noncrystalline SiO2 surface with 4.1 OH per 100 Å², etch step (*O)SiF3 + PF3(g) → *OPF2 + SiF4(g) (PF3 breaking the last Si-O back bond; once the site has reacted with 2 HF), Si site with initial Si-F bond lengths of 1.56, 1.57 and 1.57 Å and Si-O of 1.60 Å, cleavage of the 1.60 Å bond, 1.45 nm² surface cell / transition-state theory on r²SCAN+rVV10 (remark: this method missed its lab check on barriers; a higher saddle may lie on the way; one patch of a glass that a learned potential made; one site of one small amorphous model; the surface is metastable, as it has a lower form) / log10 reaction rate (s⁻¹ per free site, from gas, 1 Torr, 25 °C) -23.5 / log10 reaction rate (s⁻¹ per free site, from gas, 1 Torr, 250 °C) -13.2 / log10 reaction rate (s⁻¹ per free site, from gas, 1 Torr, 600 °C) -7.5 / log10(k/s⁻¹) for barrier crossing from the adsorbed state at 25 °C -18.2 / log10(k/s⁻¹) for barrier crossing from the adsorbed state at 250 °C -5.4 / log10(k/s⁻¹) for barrier crossing from the adsorbed state at 600 °C 1.3
stepped Cl-covered Si(001)-(2×1) with SB steps of the rebonded type, reaction H(g) + Cl* → HCl(g) (abstraction by a radical) at a surface Si atom that is rebonded to a step, 4.73 nm² surface cell / transition-state theory on HSE06-D3(BJ)//r²SCAN+rVV10 (remark: r2SCAN+rVV10 missed its lab check on barriers) / base-10 logarithm of the per-site rate (s⁻¹, per free site) of barrier crossing from the gas at 1 Torr and 400 °C 3.3 / base-10 logarithm of the per-site rate (s⁻¹, per free site) of barrier crossing from the gas at 1 Torr and 600 °C 4.0 / base-10 logarithm of the per-site rate (s⁻¹, per free site) of barrier crossing from the gas at 1 Torr and 800 °C 4.4 / base-10 logarithm of the per-site rate (s⁻¹, per free site) of barrier crossing from the gas at 1 Torr and 1000 °C 4.6